substitutional N on an O site with added H near the amorphous HfO<sub>2</sub>/amorphous In<sub>2</sub>O<sub>3</sub> interface, 2.3 Å into the amorphous In2O3 from interface 1 | hybrid DFT (HSE06) (remark: one site in one model; the passivant doesn't stay bonded at the defect; its depth differs with its charge) | M<sub>tot</sub> (spin) for charge state 0 0.00 Bohr magnetons
oxygen vacancy near the a-La<sub>2</sub>O<sub>3</sub>/a-HfO<sub>2</sub> interface, 0.5 Å into the amorphous HfO2 from interface 1, at a site bonded to 2 Hf + 2 La | hybrid DFT (HSE06) (remark: one site in one model) | M<sub>tot</sub> (spin) for charge state -1 1 Bohr magnetons | smallest Hf-Hf interatomic distance across the vacant site (charge state -1) 3.24 Å | Hirshfeld spin population of the most spin-polarized atom, Hf, charge state -1 0.23 Bohr magnetons
O interstitial near the interface of SiO<sub>2</sub> and Si<sub>0.5</sub>Ge<sub>0.5</sub>(001) strained to Si, 8.6 Å into the Si0.5Ge0.5 from interface 1, bonded to 2 Si at charge 0 | hybrid DFT (HSE06) (remark: one site in one model) | M<sub>tot</sub> (spin) for charge state 0 0.00 Bohr magnetons | shortest interatomic distance from the O atom to a bonded neighbour, Si, charge state 0 1.610 Å | intrinsic atomic orbital charge, O atom, q = 0 -0.91 e
complex of one oxygen vacancy and 2 hydrogen atoms near the interface of orthorhombic-phase Hf<sub>0.5</sub>Zr<sub>0.5</sub>O<sub>2</sub>(100) on amorphous Al<sub>2</sub>O<sub>3</sub>, 0.7 Å into the amorphous Al2O3 from interface 1 | hybrid DFT (HSE06) (remark: one site in one model) | M<sub>tot</sub> (spin) for charge state +2 0.00 Bohr magnetons